Simulation summary

HfN3Zr2 (P-3m1) by GGA-PBE -> bulk modulus K 253 GPa
Mg3ZnSiGeO8 (P3m1) by rigid-ion Morse (force field) -> bulk modulus K 107 GPa
Cu3Au-type Cu3Pt by EAM (force field) -> bulk modulus K 163 GPa
In6SSe5 (Cm) by SevenNet-l3i5+D3(BJ) (machine-learned potential) -> bulk modulus K 22 GPa